First-principles data

r2SCAN meta-GGA gives NaIn in Fd-3m an energy below which phonons contribute half of the electrical resistivity at 77 K of 9.2 meV. r2SCAN meta-GGA predicts that Zn3Ba4F14 in P-62m, No. 189 (remark: signs depend on the cell's orientation) has a d11 of -5.7 pC/N. r2SCAN meta-GGA gives AlGaMn4 in P-1, No. 2 a vibrational contribution to the free energy at 50 K of 34 meV per atom, a vibrational contribution to the free energy at 100 K of 31 meV per atom, a vibrational contribution to the free energy at 200 K of 15 meV per atom, a vibrational contribution to the free energy at 298 K of -11 meV per atom, a vibrational contribution to the free energy at 600 K of -136 meV per atom and a vibrational contribution to the free energy at 1000 K of -360 meV per atom. r2SCAN meta-GGA predicts that SrBiO3 in R-3 has a high-frequency dielectric constant of 6.82, a phonon contribution to the static permittivity of 34.9, a refractive index (RI) of 2.61, an optical anisotropy Δn of 0.173, a normal-incidence reflectivity from ε_∞ of 0.199 and an electronic polarisability of 12.3 Å³ per formula unit. r2SCAN with spin–orbit coupling gives Au2CaGeSe4 in I222, No. 23 (remark: The undoped crystal's own electrons and holes change the coefficient by 10 μV/K or more up to 10¹⁸ per cm³ at 900 K, and the second set's often at heavier doping and lower temperature too. Those values hang on the gap, and on giving electrons and holes the same relaxation time. r2SCAN usually makes a gap too narrow. HSE06 gives these bands a gap of 1.52 eV) an undoped electrical conductivity over relaxation time along the a axis at 600 K of 7e-05 ×10¹⁸ per Ω m s, an undoped electrical conductivity over relaxation time along the a axis at 900 K of 0.0047 ×10¹⁸ per Ω m s, an undoped electrical conductivity over relaxation time along the b axis at 600 K of 0.00013 ×10¹⁸ per Ω m s, an undoped electrical conductivity over relaxation time along the b axis at 900 K of 0.0083 ×10¹⁸ per Ω m s, a σ_c/τ (undoped, 600 K) of 8.9e-05 ×10¹⁸ per Ω m s and a σ_c/τ (undoped, 900 K) of 0.0057 ×10¹⁸ per Ω m s. r2SCAN with spin–orbit coupling predicts that hole carriers in Pd2CaSr7O12 in R32, No. 155 has a maximum S²σ/τ at room temperature of 6.7 ×10¹⁰ W/(m K² s), a maximum S²σ/τ at 600 K of 13 ×10¹⁰ W/(m K² s) and a maximum S²σ/τ at 900 K of 16 ×10¹⁰ W/(m K² s). r2SCAN meta-GGA gives MgAs4 in P41212, No. 92 (at 300 K) a third-order force as a percentage of the second-order force for classical thermal displacements of 16, a percent 4-phonon contribution to τ⁻¹ of heat-carrying phonons of 7 and a percentage of κ_lat carried by phonon coherences of 5. r2SCAN meta-GGA predicts that RuCa6O8 in Fm-3m, No. 225 has a pressure coefficient dω/dp of the highest optical phonon of 2.7 cm-1/GPa, a Grüneisen parameter of the highest-frequency mode of 0.55, a minimum mode Grüneisen parameter γ_min (ω ≥ 50 cm-1) of 0.32 and a K of 113 GPa. r2SCAN meta-GGA predicts that ZnSr3ON2 in P4/mmm, No. 123 (at 600 K) has an a-axis lattice thermal conductivity of 2.7 W m-1 K-1, a b-axis lattice thermal conductivity of 2.7 W m-1 K-1 and a LTC along the c-axis of 2.7 W m-1 K-1. r2SCAN meta-GGA predicts that Li3NbO4 in P2/c has a convex hull distance ΔE_hull of 6 meV per atom, an atomization energy per atom of 5.44 eV per atom and a crystal density of 3.97 g/cc. r2SCAN meta-GGA gives PtCuF6 in P-1, No. 2 (at 600 K) a phonon frequency at 50% of cumulative κ_lat (grain size 100 nm) of 55 1/cm and a phonon frequency at 90% of cumulative κ_lat (grain size 100 nm) of 171 1/cm. r2SCAN meta-GGA predicts that Al2Sr2SiO7 in P21, No. 4 has an ω_LO,max of 1050 1/cm.